We ran r2SCAN with semicore states on a Zn atom (bonded to 4 O at 1.89 to 2.12 Å) in non-crystalline In–Ga–Zn oxide with [In]:[Ga]:[Zn] = 4:2:3 (defect-free, quenched sample 3) (remark: such values missed their lab check; a learned potential made the glass) and found that its ⁶⁷Zn NQCC (C_Q) is -27.3 MHz.
We ran r2SCAN with semicore states on a Zn atom (bonded to 5 O at 2.00 to 2.12 Å) in amorphous In-Zn-O with In:Zn = 1:2 (defect-free, quenched sample 2) (remark: such values missed their lab check; a learned potential made the glass) and found that its ⁶⁷Zn NQCC (C_Q) is 7.5 MHz.